Simulation summary

Interstitial Ti in 1T-HfS2 (P-3m1) (in the growth that favours it most, with chemical potentials relative to the elements of -1.56 eV for Ti) was studied in r2SCAN+rVV10 with HSE06 band edges (remark: a lower state may be missing; not checked against measurements), where its formation energy in the +3 charge state with the Fermi level at the valence band maximum equals -3.61 eV, its formation energy in the +2 charge state with the Fermi level at the valence band maximum equals -2.71 eV, its formation energy in the +1 charge state with the Fermi level at the valence band maximum equals -1.24 eV and its formation energy with the Fermi level at midgap equals -0.86 eV. Within RPBE, Si dangling bond back-bonded to two N and one O near the Si4O5N2/Si(001) interface (1.9 Å into the amorphous Si4O5N2 from interface 1, total charge 0, reaction: Si-Cl + H2O → Si-OH + HCl) (remark: one path at one site in one model; more than one step, with one saddle converged; not checked against measurements) is found to have a transition-state energy relative to the isolated neutral passivated site and gas-phase H2O of 1.96 eV. Within r2SCAN+rVV10 on rescaled r2SCAN geometries, F trapped at a vacancy of Nb in Nb2N (P-31m) (F next to 3 Nb and 3 N, including the vacancy's formation, F taken from F2 gas, removed Nb referred to the pure element) (remark: not checked against measurements) is found to have an E_sol (no ZPE) of -0.25 eV and a zero-point-corrected dissolution energy (zero-point term from r²SCAN) of -0.22 eV. Within r2SCAN+rVV10, an O vacancy near the a-Al2O3/SnO(001) interface (6.1 Å inside amorphous Al2O3 from interface 2, site coordinated by 3 Al, Fermi level at the valence band maximum of SnO, relative to O2 molecules) (remark: one site in one model; a lower structure may be missing; not checked against measurements) is found to have a ΔH_f (q = +2) of 5.61 eV. Within DFT-PBEsol, the band of the rock of NH2 bonded to Si (2 modes per cell) at the reacting site after the step N-H* + Si(nPr)Cl3 → N-Si(nPr)Cl2* + HCl on β-Si3N4(0001) with 6.0 NH2 and 6.0 NH per nm² (1.5 nm² cell) (remark: such values missed their lab check in r2SCAN+rVV10; the product may have lower forms) is found to have a harmonic freq. (intensity-weighted avg.) of 870 cm⁻¹. Within r2SCAN+rVV10 on rev-vdW-DF2 geometries, an ordered monolayer of the thiol C8H18S (R-SH → RS* + ½ H2, R = octyl) on pristine (001) surface of β-Mo2N (remark: this kind of calculation missed its lab check; r2SCAN+rVV10's magnetism here may be an artefact) is found to have a surface coverage giving the lowest energy per molecule, out of 3.69 and 5.54 of 3.69 molecules/nm². Within DFT (r2SCAN), the bound P–vacancy pair, with the vacancy on the Rh site, in orthorhombic RhSi (rhodium monosilicide) (Pnma) (P coordination: 5 Rh + 3 Si, one Si atom shifted from Si site to Rh site) (remark: rough, from a coarse k-mesh) is found to have a trace of the relaxation volume tensor of 1.8 Å^3. The reaction Ga-O-H* + Sn(NMe2)4 → Ga-O-Sn(NMe2)3* + HNMe2 (next cycle's ligand exchange; following O-H* + GaMe3 → O-GaMe2* + CH4 and then O-GaMe2* + H2O → O-GaMe(OH)* + CH4 and then O-GaMe(OH)* + H2O → O-Ga(OH)2* + CH4; the grafted Ga is bonded to one O and one OH of the surface) on α-cristobalite SiO2(101) surface with 4.9 single silanol groups/nm² (computational cell spanning 1.63 nm^2) was studied in transition-state theory on rev-vdW-DF2//r2SCAN+rVV10 (remark: r2SCAN+rVV10 missed its lab check on barriers; a barrierless path may exist; a lower path may exist; the products lie above the transition state; the starting surface has a lower form), where its decadic logarithm of the unimolecular rate constant (s⁻¹) for reaction of the adsorbed complex at 100 °C equals 10.0, its decadic logarithm of the unimolecular rate constant (s⁻¹) for reaction of the adsorbed complex at 200 °C equals 10.7, its decadic logarithm of the unimolecular rate constant (s⁻¹) for reaction of the adsorbed complex at 300 °C equals 11.1 and its decadic logarithm of the unimolecular rate constant (s⁻¹) for reaction of the adsorbed complex at 400 °C equals 11.4.